Calculated properties

1. wurtzite ZnO (P63mc), Co on Zn's site, charge 0, spin 3/2, about C3v symmetry, nucleus: Zn with 4 O at 1.97 to 1.98 Å, 3.21 Å from the atom with the most spin, mean of 3 alike: DD-PBE0 on HSE06 geometries zinc-67 nuclear quadrupole coupling constant (NQCC) 2.05 MHz, Voronoi spin population of the atom 0.002 electrons